First-principles data

## β-V2O5
r²SCAN+D3(BJ) results
CBM effective mass: 1.09 mₑ

## cubic LuAlO3 (space group Pm-3m)
r2SCAN results
CBM effective mass: 0.46 mₑ

## Cd3S2O (space group Cc)
r2SCAN results
CBM effective mass: 0.13 mₑ

## PH4Br (space group P4/nmm), sheet, 2 layers
TASK results
CBM effective mass: 0.92 mₑ

## cubic BaCaY4O8 (space group F-43m)
PBEsol results
CBM effective mass: 0.45 mₑ

## monoclinic GeBiSbTe4 (space group P21/m)
r²SCAN+rVV10 results
CBM effective mass: 0.11 mₑ

## cubic BaSrTiSnO6 (space group F-43m)
r2SCAN results
remark: doubtful
CBM effective mass: 3.24 mₑ

## rhombohedral Sr4Zn3HgO8 (space group R-3m)
r2SCAN results
CBM effective mass: 0.59 mₑ